DFT results

* gaseous Ni(CO)2(SMe2), name: dicarbonyl(dimethyl sulfide)nickel: ωB97M-V//ωB97X-D3(BJ) Ni 3d character of the orbital vacated on vertical ionization 83 %, Ni 4s character of the orbital vacated on vertical ionization 4 %, C 2p character of the orbital vacated on vertical ionization 4 %, rms radius of the hole orbital for vertical ionization 1.1 angstrom
* gaseous Ni(C2H4), name: (ethylene)nickel: ωB97M-V//ωB97X-D3(BJ) Ni 3d character of the orbital vacated on vertical ionization 86 %, Ni 4s character of the orbital vacated on vertical ionization 12 %, rms radius of the hole orbital for vertical ionization 0.9 angstrom
* gaseous Ni(PH3), name: (phosphine)nickel: ωB97M-V//ωB97X-D3(BJ) Ni 3d character of the orbital vacated on vertical ionization 98 %, rms radius of the hole orbital for vertical ionization 0.8 angstrom
* gaseous Ni(vtms)(CO)2, name: dicarbonyl(vinyltrimethylsilane)nickel: ωB97M-V//ωB97X-D3(BJ) Ni 3d character of the orbital vacated on vertical ionization 89 %, Ni 4s character of the orbital vacated on vertical ionization 6 %, rms radius of the hole orbital for vertical ionization 0.9 angstrom
* gaseous Ni(PF3), name: (trifluorophosphine)nickel: ωB97M-V//ωB97X-D3(BJ) Ni 3d character of the orbital vacated on vertical ionization 77 %, Ni 4s character of the orbital vacated on vertical ionization 18 %, rms radius of the hole orbital for vertical ionization 1.1 angstrom
* gaseous Ni(CO)2(NMe3), name: dicarbonyl(trimethylamine)nickel: ωB97M-V//ωB97X-D3(BJ) Ni 3d character of the orbital vacated on vertical ionization 77 %, C 2p character of the orbital vacated on vertical ionization 7 %, C 2s character of the orbital vacated on vertical ionization 5 %, O 2p character of the orbital vacated on vertical ionization 4 %, rms radius of the hole orbital for vertical ionization 1.2 angstrom
* gaseous Ni(CO)3(PH3), name: tricarbonyl(phosphine)nickel: ωB97M-V//ωB97X-D3(BJ) Ni 3d character of the orbital vacated on vertical ionization 68 %, C 2p character of the orbital vacated on vertical ionization 11 %, O 2p character of the orbital vacated on vertical ionization 7 %, P 3p character of the orbital vacated on vertical ionization 7 %, rms radius of the hole orbital for vertical ionization 1.4 angstrom
* gaseous Ni(CO)(N2), name: carbonyl(dinitrogen)nickel: ωB97M-V//ωB97X-D3(BJ) Ni 3d character of the orbital vacated on vertical ionization 71 %, Ni 4s character of the orbital vacated on vertical ionization 27 %, rms radius of the hole orbital for vertical ionization 1.1 angstrom
* gaseous NiF3, name: nickel trifluoride: ωB97M-V//ωB97X-D3(BJ) (remark: not a one-electron transition, so may not be a spectrum's first strong band) Ni 3d character of the orbital vacated on vertical ionization 51 %, F 2p character of the orbital vacated on vertical ionization 49 %, rms radius of the hole orbital for vertical ionization 1.3 angstrom
* gaseous Ni(OAc), name: (acetato)nickel: ωB97M-V//ωB97X-D3(BJ) Ni 3d character of the orbital vacated on vertical ionization 85 %, Ni 4s character of the orbital vacated on vertical ionization 13 %, rms radius of the hole orbital for vertical ionization 0.9 angstrom